First-principles data

Q: What does r2SCAN+U give for La<sub>2</sub>CoHfO<sub>6</sub> [P2<sub>1</sub>/c]?
A: The magnetic moment per atom is 0.00 μB per atom.